Simulation summary

MACE-MPA-0 (machine-learned potential) run on Ba2Sr3Ca4 (No. 12), (100) facet, t_film = 8.3 Å finished: E_surf = 0.37 J m-2
DFT-PBEsol run on AgSbS2 (No. 13), (001) facet, t_film = 10.8 Å finished: E_surf = 0.26 J m-2